Calculated properties

When the (21-30) surface of CsMgI3 (P63/mmc) is calculated with DFT (r2SCAN) (remark: perhaps lowered by a distortion), the specific surface energy is 0.11 J/m2.
We ran DFT (r2SCAN) on a (01-12) slab of Ga<sub>2</sub>Zr<sub>5</sub>N<sub>3</sub> (R-3m) and found that its specific surface energy is 1.58 J/m2.